DFT results

columbite copper niobate | r2SCAN+U (remark: without scattering by spins) | lattice thermal conductivity along a at 300 K by the Boltzmann equation in r2SCAN+U: 3.35 W/(m K) | lattice thermal conductivity along b at 300 K by the Boltzmann equation in r2SCAN+U: 5.17 W/(m K) | lattice thermal conductivity along c at 300 K by the Boltzmann equation in r2SCAN+U: 4.96 W/(m K) | lattice thermal conductivity in its best direction at 300 K by the Boltzmann equation in r2SCAN+U: 5.17 W/(m K) | mean lattice thermal conductivity with one isotope of each element at 300 K by the Boltzmann equation in r2SCAN+U: 4.53 W/(m K)
inverse perovskite Ba3PbO | r²SCAN | bulk modulus: 39 GPa
2H-niobium ditelluride | r2SCAN, for the best-conducting or the mean polarisation (remark: above a zero of ε1 at 0.74 eV that is too damped to count) | energy of the lowest plasmon for the best-conducting or the mean polarisation: 6.97 eV
Ba4SnS5 in I4/m | r2SCAN+rVV10 | volume: 31.0 Å³ per atom